CaMg2Au2Zn2 [R-3m] by r²SCAN → resistivity times mean free path along worst axis 18.0 ×10⁻¹⁶ Ω m²